vdW-DF3-opt2 run on C15 MgCu2 finished: orientation-averaged shear modulus G = 37.7 GPa, isotropic Young's modulus = 100 GPa, Poisson's ratio (polycrystalline average) = 0.325, elastic constant C11 = 133 GPa, elastic constant C12 = 76.2 GPa, elastic constant C13 = 76.2 GPa; vs measured: shear modulus 36 GPa (Voigt average from measured stiffnesses), C11 123 GPa, C12 71.7 GPa